First-principles data

compound	symmetry	case	method	result
Y3Gd5O12	I212121, orthorhombic	temperature: 300, grain: 20, mass of: Y, mass: 157.2	Boltzmann equation in r²SCAN, with Y's mass set to 157.2	mean relative phonon linewidth at 300 K (BTE, r2SCAN, one element's mass changed) 1.42 %; relative coherence contribution to the lattice thermal conductivity at 300 K (BTE, r2SCAN, one element's mass changed) 6.87 %; four-phonon scattering fraction for heat-carrying modes at 300 K from the Boltzmann transport equation with r2SCAN and an altered atomic mass for one element 2.6 %; phonon MFP at 50% κ_L accumulation at 300 K from the r2SCAN BTE with the atomic mass of one element modified 135.1 nm
BiGaMg14	P-6m2, hexagonal	-	DFT (r2SCAN)	density 2.86 g/cc; energy above the convex hull of competing phases 56 meV atom⁻¹; E_coh 1.84 eV atom⁻¹; DOS at E_F 0.35 per eV per atom